Within r²SCAN, V_O near the HfO2/Ge(001) interface (interface 1 (upper Ge(001) against HfO2) + 0.4 Å into a-HfO2) (remark: one site in one model; shallow levels aren't counted) is found to have a most stable charge state over the full Ge bandgap of 0.00 e. an O vacancy near the interface of GeO2 on Ge(111) (3.0 Å into the amorphous GeO2 from interface 1, at a site bonded to 2 Ge) was studied in HSE06 (remark: one site in one model; shallow levels aren't counted), where its most stable charge state over the full Ge bandgap equals 0.00 e.